Computed values

1. Pd2InO4 (space group C2/c): r²SCAN+rVV10 density of states within about 0.4 eV of the Fermi energy 0.309 states/eV per atom
2. La2Cu6P3 (space group P-62m), (10-10) surface, 18.5 Å film: r2SCAN specific surface energy 0.93 J m⁻²
3. platinum monoboride (space group P-3m1), (11-20) slab, slab thickness = 6.1 Å: HSE06 (remark: doubtful: it includes the strain energy of another functional's geometry) specific surface energy 1.91 J m⁻²
4. Au6GaMg5 (space group C2/m), neutral point defect Mg(Au) (next to 6 Au, 1 Ga and 7 Mg), cell size N_atoms = 24: r2SCAN (remark: doubtful) density of states within about 0.4 eV of the Fermi energy 0.304 states/eV per atom
5. Co9MoTa2 (space group P-3m1): PBEsol E_form -0.21 eV atom⁻¹
6. LaNi4In6 (space group I-42m), (100) surface, 10.0 Å film: r²SCAN+rVV10 density of states within about 0.2 eV of the Fermi energy 0.701 states/eV per atom
7. Pt2S4Te2V (space group C2/m): r2SCAN calculated VBM–CBM gap 0.00 eV
8. TeTi5 (space group Cmmm), (100) slab, slab thickness = 8.1 Å: HSE06 work function Φ 3.89 eV